DFT results

Calculations on the reaction HCl(g) → HCl(surface, split or whole) on HCl-modified hydroxylated α-cristobalite SiO2(101), starting from 4.9 single silanols per nm² and adsorbing 4.9 HCl per nm² (1.63 nm² cell) with HSE06//r2SCAN+rVV10 (remark: not checked against measurements) yield an average reaction energy from zero to this coverage of -0.35 eV and an avg. reaction energy, initial coverage 3.7 nm⁻², final coverage as stated of -0.38 eV.